We ran LAK ΔSCF on r2SCAN geometries on an Al atom (bonded to 3 O at 1.79 to 1.91 Å and 2 Mo at 2.66 to 2.97 Å; 2.3 Å into the amorphous Al2O3 from the electrode's outer plane) in a stack of amorphous Al2O3 between Mo(110) electrodes (remark: atoms' shifts narrowly missed their lab check; one small model of the interface; the stack has a lower, rebuilt form; the oxide's binding energies are probably too high) and found that its Al 2p CEBE (zero at E<sub>F</sub>, scale calibrated to one measured line) is 73.54 eV.

When an Al atom (bonded to 1 N at 1.81 Å and 3 O at 1.81 to 1.84 Å; bonded to the added N; 3.6 Å into the amorphous Al2O3 from the electrode's outer plane) at N on O's site (2.1 Å into the amorphous Al2O3 from the electrode's outer plane) in a stack of non-crystalline Al<sub>2</sub>O<sub>3</sub> confined between the (001) faces of two TiN electrodes is calculated with LAK ΔSCF on r2SCAN geometries (remark: atoms' shifts narrowly missed their lab check; one small model of the interface; the stack has a lower, rebuilt form; the oxide's binding energies are probably too high), the Al 2p CEBE (zero at E<sub>F</sub>, scale calibrated to one measured line) is 75.55 eV.